Simulation summary

Task: estimate the HSE06 hybrid DFT result for Ba2Al3InO8 [P3].
Answer: computed energy gap 4.53 eV

Task: estimate the HSE06 hybrid DFT result for KAg2VO4 [I-42m, tetragonal] (at 2.5 GPa).
Answer: computed Eg^dir 2.458 eV